Computed values

DFT (PBEsol) run on indium gallium aluminum phosphide (InGaAl2P4) in #160 (remark: doubtful: the cell and its end members may not have kept one structure) finished: energy of mixing from InAlP2 and GaAlP2 in the R3m structure = 8.564 meV/atom